Computed values

[r²SCAN] CuAl2O4 (space group I41/amd), Se substituting for Cu, 1 in 4: substitution energy = 2.96 eV
[GGA-PBEsol] Hf2CrRh (space group P4/mmm), (110) surface, 4.5 Å film: calculated band gap = 0.00 eV
[TASK] As2S2O (space group C2): calculated band gap = 2.03 eV
[r2SCAN+D3(BJ)] YBiO3 (space group C2/c), Sn on the Bi site, 1 in every 8 substituted: substitution energy = 0.38 eV
[HSE06+D3] PbZnSeTe (space group P3m1), sheet, 1 layer: mean distance to the nearest neighbour = 2.684 Å, height between the outermost atoms = 4.992 Å, lattice constant a = 4.264 Å
[HSE] ScIrGa (space group P-62m): density of states within about 0.2 eV of the Fermi level = 0.502 states/eV per atom
[HISS] SrTiF6 (space group R-3m), (11-20) surface, 3.6 Å thick film: electron affinity = 3.62 eV
[HSE] YScCSe (space group P63mc), neutral missing Se atom, 32-atom cell, chemical potentials of the pure elements (remark: doubtful: it includes the strain energy of another functional's geometry): defect formation energy = 4.24 eV